DFT-HSE06 gives Nb_Al in a-Al50N50 (remark: this method missed its lab check in oxides; a learned potential made the glass) a site-to-site standard deviation of the vertical transition level (+2 → +1) relative to the valence band maximum of 0.46 eV, a site-to-site standard deviation of the vertical transition level (+1 → +2) relative to the valence band maximum of 0.19 eV, a site-to-site standard deviation of the vertical transition level (+1 → 0) relative to the valence band maximum of 0.19 eV, a site-to-site standard deviation of the vertical transition level (0 → +1) relative to the valence band maximum of 0.12 eV and a site-to-site standard deviation of the vertical transition level (-1 → 0) relative to the valence band maximum of 0.39 eV.

r2SCAN+rVV10 gives amorphous Si80Al20 oxynitride with 71% N (remark: a learned potential made the glass) a 300 K min. thermal conductivity (Cahill-Pohl) of 1.5 W m-1 K-1, a Cahill–Pohl κ_min in the high-temperature limit of 2.3 W m-1 K-1, a longitudinal acoustic (LA) sound velocity vLA of 9.37 km/s and a shear wave velocity of 5.42 km/s.

r2SCAN+rVV10 gives a-Te69As20Sb11 (remark: a learned potential made the glass; this method failed its lab check; its conductivities tend to be low) a κAF at 100 K of 0.133 W m-1 K-1, a κAF at 150 K of 0.137 W m-1 K-1, a κAF at 200 K of 0.139 W m-1 K-1, a κAF at 250 K of 0.140 W m-1 K-1, a κAF at 400 K of 0.141 W m-1 K-1 and a κAF at 500 K of 0.141 W m-1 K-1.

DFT-r2SCAN gives S_Hf in a-Hf33.33O66.67 (mean over sites, Fermi level at the valence band's top, against orthorhombic S8 and hcp Hf) (remark: the same calculation in HSE06 failed its lab check; a learned potential made the glass) a formation energy of the defect with charge +2 of 5.43 eV, a formation energy of the defect with charge +1 of 8.29 eV, a formation energy of the defect with charge 0 of 8.79 eV and a formation energy of the defect with charge -1 of 11.94 eV.

r2SCAN+rVV10 predicts that a-Sc2O3-Ta2O5 (molar ratio 50:50) (remark: a learned potential made the glass; this method failed its lab check; its conductivities tend to be low) has a κAF at 600 K of 1.07 W m-1 K-1.

DFT-r2SCAN predicts that Ti70Ca24W6 metallic glass (remark: a learned potential made the glass; the alloy has partly unmixed; this method failed its lab check) has a total thermal conductivity κ_tot at room temperature of 3.99 W m-1 K-1, a ke (T = 300 K) of 3.43 W m-1 K-1 and a phonon thermal conductivity at room temperature of 0.56 W m-1 K-1.

r2SCAN+rVV10 gives a-Ta2O5-TiO2 (molar ratio 86.9:13.1) (remark: a learned potential made the glass) a mass per unit volume of 7.24 g/cm^3.

r2SCAN+rVV10 predicts that amorphous Sb19Ge12Se69 (remark: a learned potential made the glass) has a mean Born effective charge of germanium of 2.56 e, a mean Born effective charge of antimony of 2.97 e and a mean Born effective charge of selenium of -1.26 e.